First-principles data

- N vacancy near the pseudomorphic Al0.5Ga0.5N/GaN(0001) interface, 0.9 Å into GaN from interface 2, N-polarity (000-1) face of GaN touching Al0.5Ga0.5N, 1 bonds to Al and 3 to Ga: HSE06 (remark: one site in one model; a metastable level; this method missed its lab check) (+2/+1) charge transition level above the VBM of Al0.5Ga0.5N 0.77 eV, distance below the Al0.5Ga0.5N CBM of the Fermi level at which charge states +2 and +1 have equal formation energy 3.38 eV